Calculated properties

1. GaAl2InAsSb3 (Pm): DFT (LDA) (remark: doubtful: it includes the strain energy of another functional's geometry) InAl3AsSb3–InGa3AsSb3 mixing energy (Pm endmembers as reference) -10.08 meV/atom